Computed values

Formula  Symmetry  Method  Result
ClHNiO  R3m  r2SCAN+U+rVV10  ΔE to next VB (same spin) 0.00 eV
Fr2NpO3  Cmc21  r2SCAN+rVV10  ΔE to next VB (same spin) 0.35 eV
CrO6SeY  P-31c  r2SCAN+U  ΔE to next VB (same spin) 0.00 eV
F6NiRb2Rh  I4/mmm  r2SCAN+U  ΔE to next VB (same spin) 0.36 eV
F5NiSr  P2_1/c  r2SCAN+U  ΔE to next VB (same spin) 0.00 eV
Ca4O19Ru6  I23  r2SCAN meta-GGA  ΔE to next VB (same spin) 0.00 eV
AgFe(SeO3)2  Pna21  r2SCAN+U  ΔE to next VB (same spin) 0.00 eV
I6Rb2Tc  Fm-3m  r2SCAN+rVV10  ΔE to next VB (same spin) 0.00 eV
Cl10NRb3Re2  I4/mmm  r2SCAN+rVV10  ΔE to next VB (same spin) 0.00 eV
FeNiO9P2Zn  Pnma  r2SCAN+U  ΔE to next VB (same spin) 0.00 eV
natrochalcite-type H3Mo2NaNi2O10  -  r2SCAN+U  ΔE to next VB (same spin) 0.19 eV
Fe2RaSe3  Pm  r2SCAN+rVV10  ΔE to next VB (same spin) 0.06 eV
CoGdO4Sr  I4mm  r2SCAN+U  ΔE to next VB (same spin) 0.00 eV
CuMgO8Se2  P2_1/c  r2SCAN meta-GGA  ΔE to next VB (same spin) 0.03 eV
Gd2NiO4  I4/mmm  r2SCAN+U  ΔE to next VB (same spin) 0.70 eV
MnInTaO6  P42nm  r2SCAN+U  ΔE to next VB (same spin) 0.24 eV
CePuRb2S4  P2/m  r2SCAN+rVV10  ΔE to next VB (same spin) 2.14 eV; magnitude of the VBM offset between spin channels 0.54 eV
NiO3Te  Pnma  r2SCAN+U  ΔE to next VB (same spin) 0.13 eV
Cs2F8Sb  C2/m  r2SCAN meta-GGA  ΔE to next VB (same spin) 0.15 eV; magnitude of the VBM offset between spin channels 0.39 eV
LaLiNp2O8  Cmmm  r2SCAN meta-GGA  ΔE to next VB (same spin) 0.51 eV
Br4GdH2Y  P-6m2  r2SCAN+rVV10  ΔE to next VB (same spin) 0.26 eV
BaLaNiS3  Cmcm  r2SCAN+rVV10  ΔE to next VB (same spin) 0.03 eV
RbNaUCl6  P-31c  r2SCAN+U  ΔE to next VB (same spin) 0.00 eV; magnitude of the VBM offset between spin channels 1.57 eV
MnNa2O4Tl  P2/m  r2SCAN+U  ΔE to next VB (same spin) 0.93 eV
HgO8Ru2Tl  C2/m  r2SCAN meta-GGA  ΔE to next VB (same spin) 0.27 eV
K3S6Sc2U  C2/m  r2SCAN meta-GGA  ΔE to next VB (same spin) 0.00 eV
AgCuFe2O4  P-6m2  r2SCAN+U  ΔE to next VB (same spin) 0.00 eV
AgNiO8S2  C2/m  r2SCAN+U  ΔE to next VB (same spin) 0.16 eV
CrFrP2S7  C2  r2SCAN+rVV10  ΔE to next VB (same spin) 0.07 eV
Cu2Pt3O8  P-1  r2SCAN meta-GGA  ΔE to next VB (same spin) 0.20 eV
Ba2Cu3LuO6  P4/mmm  r2SCAN meta-GGA  ΔE to next VB (same spin) 0.00 eV
O8P2RaV  C2/m  r2SCAN+U  ΔE to next VB (same spin) 0.73 eV